First-principles data

Q: What does HSE06@PBE give for trigonal ordered GaSe0.25S0.75 (P3m1, No. 156) (biaxial ε∥ = +1.6%, (0001) plane)?
A: The theoretical min. direct gap is 1.749 eV.

Task: estimate the hybrid DFT (HSE06) result for orthorhombic SnSi2O6 (C222, No. 21).
Answer: theoretical min. direct gap 4.987 eV